Calculated properties

With PET-OMat-S (machine-learned potential), we obtain for orthorhombic ScRhPdCu [Pmmm] (remark: without LO-TO splitting) an ω<sub>max</sub>(Γ) of 231 1/cm.
With DFT-PBEsol, we obtain for rhombohedral perovskite LaCuO<sub>3</sub> (-1% equibiaxial strain in (10-10)) (remark: without LO-TO splitting) an ω<sub>max</sub>(Γ) of 604 1/cm.
Calculations on monoclinic Sr<sub>4</sub>GeTeI<sub>2</sub> [P2/m] with rev-vdW-DF2 (remark: without LO-TO splitting) yield an ω<sub>max</sub>(Γ) of 161 1/cm.
With DFT-PBEsol, we obtain for orthorhombic La<sub>2</sub>CuZn [Pmm2] (remark: without LO-TO splitting) an ω<sub>max</sub>(Γ) of 160 1/cm.
Calculations on rhombohedral MgLu<sub>2</sub>SnO<sub>6</sub> [R-3] with DFT-r2SCAN (remark: without LO-TO splitting) yield an ω<sub>max</sub>(Γ) of 668 1/cm.
With PBEsol+D3(BJ), we obtain for tetragonal H<sub>4</sub>NI [P4/nmm] (remark: without LO-TO splitting) an ω<sub>max</sub>(Γ) of 3085 1/cm.
With DFT-PBEsol, we obtain for trigonal Ga<sub>3</sub>NPSb [P3m1] (P = 4 GPa) (remark: without LO-TO splitting) an ω<sub>max</sub>(Γ) of 571 1/cm.
With DFT-r2SCAN, we obtain for rhombohedral CdTl<sub>4</sub>P<sub>4</sub>S [R3m] (remark: without LO-TO splitting) an ω<sub>max</sub>(Γ) of 307 1/cm.